We ran r2SCAN+rVV10 on the etch step (*N)2(*NH)Si(OH) + HF(g) + NH3(g) → (*N)2SiF(OH)···*NH2 + NH3(g) (HF adding across the Si-N back bond (to *NH), with NH3 as the proton's relay) on β-Si3N4(0001) with 6.0 OH and 6.0 NH per nm² (1.50 nm² cell) (remark: the surface is metastable, as it has a lower form) and found that its change in outward dipole moment per cell after the reaction step and removal of any gaseous product, relative to the surface before the step is 0.35 e Å.
When the etch step (*O)3SiF + COF2(g) → (*O)2SiF2 + *OCOF (COF2 breaking the Si-O back bond) on α-cristobalite SiO2(101) slab terminated by 4.9 single Si–OH groups per nm² of surface (1.63 nm² surface cell) is calculated with r2SCAN+rVV10, the change in surface-normal dipole per cell with products adsorbed vs. the pre-reaction surface (outward positive) is -0.13 e Å.
When the etch step (*Ge)2(*GeCl)SiCl + HCl(g) → (*Ge)(*GeCl)SiCl2 + *GeH (HCl breaking the Si-Ge back bond) on chlorine-passivated Si0.5Ge0.5(100)-2×1 surface with a single Cl bonded to every dimer atom (site: Si, initial bonds: Cl 2.04 Å, Ge 2.38 Å, Ge 2.39 Å, Ge 2.46 Å, bond broken: 2.38 Å, cell area: 1.22 nm²) is calculated with r2SCAN+rVV10 (remark: one random arrangement of the alloy), the change in outward dipole moment per cell from the initial surface to the transition state is -0.06 e Å, the Hirshfeld (stockholder) charge of the reacting germanium atom in the activated complex is 0.06 e, the Hirshfeld (stockholder) charge of the reacting silicon atom in the activated complex is 0.17 e, the Hirshfeld (stockholder) charge of the reacting chlorine atom in the activated complex is -0.17 e, the Hirshfeld (stockholder) charge of the reacting hydrogen atom in the activated complex is -0.04 e and the change in surface-normal dipole per cell with products adsorbed vs. the pre-reaction surface (outward positive) is 0.00 e Å.
When the etch step (*Si)2(*SiF)SiF + HF(g) → (*Si)(*SiF)SiF2 + *SiH (HF breaking the Si-Si back bond; doped with As; As in place of a subsurface Si, two bonds from the site) on F-Si(100) surface (2×1, 1 F on each dimer atom) (1.18 nm² surface cell) is calculated with r2SCAN+rVV10 (remark: a state is metallic, and so sensitive to the k-mesh), the change in outward dipole moment per cell from the initial surface to the transition state is 0.03 e Å, the Hirshfeld (stockholder) charge of the reacting fluorine atom in the activated complex is -0.06 e and the Hirshfeld (stockholder) charge of the reacting hydrogen atom in the activated complex is 0.10 e.
We ran r2SCAN+rVV10 on the etch step (*Ge)(*GeH)2GeH + H2(g) → (*Ge)(*GeH)GeH2 + *GeH2 (H2 breaking the Ge-Ge chain bond) on Ge(110), with one H on each top Ge atom (1.36 nm² cell) and found that its change in outward dipole moment per cell from the initial surface to the transition state is 0.02 e Å and its change in surface-normal dipole per cell with products adsorbed vs. the pre-reaction surface (outward positive) is -0.02 e Å.